formula; space group; case; method; result
1T-HfSe2; -; -; optB88-vdW; "shear modulus (Hill average) 22.83 GPa; Young's modulus (Hill average) 56.24 GPa; elastic constant C11 119.7 GPa; elastic constant C12 24.88 GPa; elastic constant C13 9.90 GPa"
Mg3H4O5; P-3m1; +1% uniaxial strain along [1-100]; r2SCAN+rVV10; electron effective mass 0.45 m_e
B2 IrAl; Pm-3m; at 1.5 GPa; revTPSS; volume 13.3 Å³/atom
Sr3CdFe2O6; C2/m; ε_biax = -0.8% in the (100) plane; PW91; "density of states within about 0.4 eV of the Fermi level 0.300 states/eV per atom; spin polarisation near the Fermi level -54.38 %; largest spin moment on one atom 3.067 μB; energy relative to the unstrained cell 1.365 meV/atom; mean in-plane stress, positive in tension -1.864 GPa"